Computed values

orthorhombic CuNiO2 (Cmcm) | r²SCAN+U | B_0 184 GPa
orthorhombic Co2IrO4 (Imma) | r²SCAN+U | D_calc 7.99 g/cm^3 | decomposition energy ΔE_d (compound minus competing phases) 68 meV per atom
rhombohedral B6C2F12 (R-3) | rev-vdW-DF2 | E_f -2.27 eV atom⁻¹
cubic Ti2MoMn (Fm-3m), without spin polarization | r2SCAN | volume per atom 14.4 Å3/atom
layered perovskite Sr2VO4 | r²SCAN+U | magnetic moment 0.00 Bohr magnetons per atom
tetragonal Rb3Rh4F16 (P-4m2) | r2SCAN | volume per atom 16.2 Å3/atom
Ti6Mn6Fe3Ga2Si (C2/m) | r2SCAN | B_0 102 GPa
trigonal Mn4Co4Ni (P-3m1), (01-13) surface | r2SCAN | work function 4.46 eV
monoclinic NbRuWTe6 (Cm) | r²SCAN+rVV10 | E_f -0.22 eV atom⁻¹
tetragonal V2CrC2 (I4/mmm) | r2SCAN | E_f -0.44 eV atom⁻¹
monoclinic Ni2W2SiO10 (Cc) | r²SCAN+U | D_calc 6.85 g/cm^3
cubic BaMnPd6 (Fm-3m) | r2SCAN | B_0 114 GPa
monoclinic Zr2TiO6 (P21/c) | r2SCAN | E_f -3.59 eV atom⁻¹
K5Ag6TbCu2F32 (P2) | HSE06 | D_calc 3.74 g/cm^3 | decomposition energy ΔE_d (compound minus competing phases) 22 meV per atom
monoclinic Mg2Ga2O5 (C2/m) | r2SCAN | volume per atom 9.9 Å3/atom
monoclinic LuYVMnC3 (Cm) | r2SCAN | largest local moment 2.55 μB | magnetic polarization J 0.00 T | unsigned degree of spin polarisation at E_F 0.00 % | energy gain of the FM state over the most stable alternative spin configuration -50 meV per magnetic atom
tetragonal Ta4V13W2CrB16 (I4/m) | r2SCAN | shear modulus G 216.6 GPa | Young's modulus (Y) 512 GPa
MnGaSi (P4/mmm), no spin | r2SCAN | computed E_gap 0.00 eV
tetragonal Fe5AlB2 (I4/mcm), (112) surface | r2SCAN | E_surf 2.28 J/m²
orthorhombic LuAl3O6 (Iba2) | r2SCAN | D_calc 5.61 g/cm^3 | decomposition energy ΔE_d (compound minus competing phases) 102 meV per atom | cohesive energy of the solid 6.59 eV atom⁻¹
Mn3O2(OH)2 (I213) | r²SCAN+U | D_calc 3.58 g/cm^3 | decomposition energy ΔE_d (compound minus competing phases) 87 meV per atom
rhombohedral MnS (R-3m), (0001) surface | r²SCAN+rVV10 | valence band maximum below the vacuum level 5.93 eV
orthorhombic Y2NbS5 (Pnnm) | r²SCAN+rVV10 | magnetic moment 0.00 Bohr magnetons per atom
monoclinic Cu2FeF6 (P21/c) | r²SCAN+U | D_calc 4.72 g/cm^3 | decomposition energy ΔE_d (compound minus competing phases) 25 meV per atom
MoReO6 (Pn-3) | r²SCAN+U | D_calc 5.98 g/cm^3 | decomposition energy ΔE_d (compound minus competing phases) 29 meV per atom | DOS at the Fermi level 0.16 per eV per atom
Sr2La2O5 (P21/m) | r2SCAN | E_f -3.33 eV atom⁻¹
trigonal In2SbSe5 (P-3m1) | r²SCAN+rVV10 | computed E_gap 0.14 eV
tetragonal Co3Al2 (I4/mmm), double counting: fixed, bands: pbesol, kelvin: 600 | PBEsol+DMFT at 600 K with a fixed double counting, paramagnetic | E_g (DMFT, paramagnetic) 0.0 eV | DMFT quasiparticle mass enhancement m*/m_b 2.23 | Sommerfeld coefficient γ per formula unit from DMFT 45.2 mJ/(mol K²) | largest screened local moment along one axis from paramagnetic DMFT 0.65 μB | largest unscreened (instantaneous) local moment along one axis within DMFT 1.50 μB
Cs2K2LiInSn3 (Cc) | r2SCAN | volume per atom 40.9 Å3/atom
triclinic ScAlTiO5 (P-1) | r2SCAN | D_calc 3.68 g/cm^3 | decomposition energy ΔE_d (compound minus competing phases) 48 meV per atom | cohesive energy of the solid 6.75 eV atom⁻¹
cubic Fe15Pd (Pm-3m), (210) surface | r2SCAN | E_surf 2.46 J/m²
hexagonal NbN (P-62m), (10-11) surface | r2SCAN | work function 3.91 eV [measured: NbN (phase not stated): work function = 3.92 eV]